{"compound": "ReF6", "space_group": "R-3", "system": "at a pressure of 4 GPa", "method": "rVV10", "DOS within ~0.2 eV of EF [states/eV per atom]": 0.958, "degree of spin polarisation around EF [%]": 99.94, "largest on-site spin moment [μB]": 0.543}
{"compound": "C2H6Br5SeTa", "space_group": "Cmc2_1", "system": "(100)-plane biaxial strain: -0.8%", "method": "r2SCAN+rVV10", "mean atomic volume [A^3/atom]": 19.3}